We ran r2SCAN meta-GGA on trigonal Ta9Nb7C12N6 in P-31m and found that its density ρ is 10.69 g/cm³, its energy relative to competing phases is 104 meV/atom, its cohesive energy (E_coh) is 7.72 eV per atom and its N(E_F) is 0.22 per eV per atom.
We ran r2SCAN, at 0 K, by one route on orthorhombic SrCa3Hf4O12 in Pmc21 and found that its P_s is 1.8 μC/cm2.
When monoclinic Li6TaSb17O48 in C2 is calculated with the study of doping limits (r2SCAN, against HSE06's band edges), the n-type doping limit below the CBM is -1.43 eV and the p-type doping limit above the VBM is 1.55 eV.
We ran r2SCAN+rVV10 on orthorhombic La2TiTe4Se in Pnma and found that its B_0 is 63 GPa.
We ran r2SCAN meta-GGA on orthorhombic ScTa2C3 in Immm and found that its V/N is 11 Å³ per atom.
When Al7Sb2Te8 in P1 is calculated with r2SCAN+rVV10, the density ρ is 4.36 g/cm³, the energy relative to competing phases is 28 meV/atom and the cohesive energy (E_coh) is 3.47 eV per atom.
When cubic LiAc3GeTe3 in I4132 is calculated with r2SCAN+rVV10, the density ρ is 6.72 g/cm³, the energy relative to competing phases is 33 meV/atom and the cohesive energy (E_coh) is 4.61 eV per atom.
We ran r2SCAN meta-GGA on ZrMn6Ge6 in P6/mmm and found that its formation energy is -0.3 eV per atom.
We ran r2SCAN+U on monoclinic LiMg3NiO5 in Cm and found that its modulus of rigidity (G) is 118 GPa and its Young's modulus (Y) is 282 GPa.
When rhombohedral Rb6PbBr8 in R-3 is calculated with the study of doping limits (r2SCAN+rVV10, against HSE06's band edges), the n-type doping limit below the CBM is 2.18 eV and the p-type doping limit above the VBM is 0.45 eV.
When tetragonal CoPd2 in I4/mmm is calculated with r2SCAN meta-GGA, the largest atomic magnetic moment is 2.25 μB, the μ_0M is 0.76 T, the modulus of the electron spin polarization P(E_F) is 60 % and the energetic preference for ferromagnetism over the lowest-lying alternative ordering is 48 meV per magnetic atom.
We ran DFT (PBEsol) on monoclinic lithium metagermanate (Li2GeO3) in C2/c and found that its formation energy is -2.0 eV per atom.
We ran r2SCAN meta-GGA on trigonal BaCaMg4N4 in P-3m1 and found that its magnetic moment per atom is 0.0 μB/atom.
We ran r2SCAN+rVV10 on PdPt17S36 in P2/m and found that its B_0 is 50 GPa.
We ran r2SCAN+D4 on monoclinic Cu2HfI6 in P21/c and found that its energy relative to competing phases is 14 meV/atom.
We ran r2SCAN meta-GGA on orthorhombic HfCo2Si2 in Pbcm and found that its largest atomic magnetic moment is 0.57 μB, its μ_0M is 0.13 T, its modulus of the electron spin polarization P(E_F) is 1 % and its energetic preference for ferromagnetism over the lowest-lying alternative ordering is 7 meV per magnetic atom.